Simulation summary

crystal & case & theory & remark & result \\
\hline
1L-SnS$_{2}$ on polar 1L-Al$_{2}$Se$_{3}$ (α-In$_{2}$Se$_{3}$ type) & 1×1 on 1×1, polar layer lattice-matched by strain and polarized toward SnS$_{2}$, contact on its tetrahedral side & r²SCAN+rVV10 & not checked against measurements; rough, as the gap is nearly or fully closed & binding energy per area between adjacent layers 16.09 meV Å⁻²; interlayer distance between facing atomic planes 3.220 Å; change in electrostatic potential from the vacuum below to the vacuum above 1.419 V; interlayer electron transfer (polar layer → SnS$_{2}$) 14.33 ×10¹² cm⁻² \\
a 5-layer stack of WS2 in AbA BaB CbC BcB CbC stacking & sites lettered from the bottom, anions in capitals & rev-vdW-DF2 & not checked against measurements; this method probably binds layers somewhat too strongly & binding energy per pair of adjacent layers 22.79 meV Å⁻² \\
bilayer of GaSe-type GaInS2 (S-In-Ga-S from the bottom) on HfSe2 sliding from AbC AbbA to AbC BccB stacking & anion positions in capital letters, lowest plane first, strained to remove the lattice mismatch & rev-vdW-DF2 & not checked against measurements; sensitive to the choice of valence shells & interlayer binding energy (in AbC AbbA stacking) 18.00 meV/Å²; sliding barrier per unit cell out of AbC AbbA stacking 23.38 meV per unit cell; interlayer sliding barrier per unit area leaving AbC AbbA stacking 1.936 meV Å⁻²; activation energy for interlayer sliding from AbC BccB stacking 7.35 meV per unit cell; peak interlayer shear stress (out of AbC AbbA stacking) 403 MPa \\
GaS 5-layer slab, AbbA/BccB/AbbA/BccB/AbbA stacking & site order: bottom to top, uppercase = anion & optB86b-vdW & not checked against measurements; this method probably binds layers somewhat too strongly & binding energy per pair of adjacent layers 19.28 meV Å⁻² \\
SnSSe (S-Sn-Se from the bottom) on SnSe$_{2}$ bilayer as its top layer slides from the AbC AbC into the AbC BcA stacking & anion positions in capital letters, lowest plane first, strained to remove the lattice mismatch & rev-vdW-DF2 & not checked against measurements; sensitive to the choice of valence shells & interlayer binding energy for AbC AbC stacking 18.38 meV Å⁻²; interlayer sliding barrier out of the AbC AbC stacking 39.32 meV per unit cell; areal sliding energy barrier out of AbC AbC stacking 3.150 meV Å⁻²; sliding barrier relative to AbC BcA stacking 6.13 meV per unit cell; interlayer shear strength τ$_{s}$ out of AbC AbC stacking 575 MPa \\
bilayer of GaSe-type GaInSe2 (Se-Ga-In-Se from the bottom) on GaSe-type GaInSe2 (Se-In-Ga-Se from the bottom) sliding from AbbA BccB to AbbA CaaC stacking & site order: bottom to top, uppercase = anion & DFT (LDA) & not checked against measurements; the LDA lacks long-range dispersion & binding energy per area between adjacent layers 9.70 meV Å⁻² \\
antiparallel bilayer of WGe2N4 sliding from AbBcBbA BaAcAaB to AbBcBbA CbBaBbC stacking & site order: bottom to top, uppercase = anion & optB86b-vdW & not checked against measurements; this method probably binds layers somewhat too strongly & interlayer binding energy (in AbBcBbA BaAcAaB stacking) 28.80 meV/Å²; sliding barrier (out of AbBcBbA BaAcAaB stacking) 42.25 meV per unit cell; sliding barrier per area (out of AbBcBbA BaAcAaB stacking) 5.386 meV/Å²; sliding barrier (out of AbBcBbA CbBaBbC stacking) 1.64 meV per unit cell \\
antiparallel bilayer of H-WTe2 on GaS sliding from AbbA BaB to AbbA CbC stacking & anion positions in capital letters, lowest plane first, strained to remove the lattice mismatch & DFT (LDA) & not checked against measurements; the LDA lacks long-range dispersion & interlayer binding energy (in AbbA BaB stacking) 11.10 meV/Å² \\
bilayer of BiTeI (Te-Bi-I from the bottom) on BiTeI (I-Bi-Te from the bottom) sliding from AcB CbA to AcB AcB stacking & site order: bottom to top, uppercase = anion & optB86b-vdW & not checked against measurements; sensitive to the choice of valence shells & interlayer binding energy (in AcB AcB stacking) 20.52 meV/Å²; sliding barrier (out of AcB AcB stacking) 45.09 meV per unit cell; sliding barrier per area (out of AcB AcB stacking) 2.763 meV/Å²; sliding barrier (out of AcB CbA stacking) 14.57 meV per unit cell; peak interlayer shear stress (out of AcB AcB stacking) 530 MPa \\
bilayer of BiTeCl (Cl-Bi-Te from the bottom) on BiTeCl (Te-Bi-Cl from the bottom) sliding from AbC AbC to AbC BcA stacking & site order: bottom to top, uppercase = anion & DFT (LDA) & not checked against measurements; the LDA lacks long-range dispersion & interlayer binding energy (in AbC BcA stacking) 8.43 meV/Å² \\
a bilayer of WSiGeN4 (N-Si-N-W-N-Ge-N from the bottom) on WSiGeN4 (N-Ge-N-W-N-Si-N from the bottom) sliding from AbBcBbA BcCaCcB to AbBcBbA CaAbAaC stacking & sites lettered from the bottom, anions in capitals & DFT (LDA) & not checked against measurements; the LDA lacks long-range dispersion & binding energy per area between adjacent layers 10.27 meV Å⁻² \\